Q: What does r2SCAN give for GaPF6 (space group R-3)?
A: The calculated minimum direct band gap is 6.00 eV and the calculated band gap with SOC is 5.92 eV.

Task: estimate the HSE06 result for TiS2 (space group I-42d).
Answer: calculated minimum direct band gap 2.65 eV, ρ_calc 2.28 g/cm3 and signed distance to the hull of all other phases (positive above) 273 meV atom⁻¹
Experiment gives TiS2 (hexagonal, P-3m1) a density of 3.22 g/cm³.